Simulation summary

We ran DFT-PBEsol on cubic ZnPtVLi [#216] and found that its E_f is -0.38 eV/atom.

We ran DFT-PBEsol on orthorhombic Ga2S2Se [#44] and found that its E_f is -0.64 eV/atom.

When Sc3Pb2 [R-3m] is calculated with r²SCAN+rVV10, the density of states within about 0.2 eV of the Fermi energy is 1.148 states/eV per atom.

We ran optB88-vdW on rhombohedral In3B2AsSb4 [#160] and found that its V/N is 28.1 Å³/atom.

We ran GW (G0W0@r²SCAN) on rhombohedral Y2OSeF2 [#166] and found that its computed band gap is 4.35 eV.

We ran r²SCAN+D3(BJ) on cubic TaRbO3 [#221] and found that its minimum optical phonon frequency ω_min at the Γ point (imaginary modes negative) is -116.4 cm⁻¹, its direction-averaged optical dielectric constant is 5.142, its n∞ (orientational average) is 2.268 and its optical anisotropy Δn (ne − no) is 0.000.

We ran DFT (LDA) on tetragonal GaInCd3MgCa6 [#107] and found that its computed band gap is 0.00 eV.

We ran DFT (r2SCAN) on monoclinic Mg2CdSO2 [#8] and found that its maximum zone-centre phonon frequency ω_max of the modelled cell is 575.1 cm⁻¹ and its mixing energy relative to CdMg2O3 and CdMg2S3 in the P3m1 structure is 65.56 meV/atom.

When chalcopyrite GaAgSe2 is calculated with hybrid DFT (HSE06), the computed band gap is 1.39 eV. Measurements on GaAgSe2 (I-42d) find a band gap of 1.83 eV (chalcopyrite, 300 K).

We ran hybrid DFT (HSE06) on Sr2IrZn [Cm] and found that its computed band gap is 0.00 eV.

When triclinic GaAgCdSe2S [#1] is calculated with DFT (r2SCAN), the electron effective mass is 0.10 m_e.

We ran DFT (r2SCAN) on tetragonal NiYSi [#129] and found that its a is 4.068 Å, its lattice parameter c is 6.413 Å, its mass per unit volume is 5.498 g/cm^3 and its nearest-neighbor distance averaged over all atoms is 2.535 Å.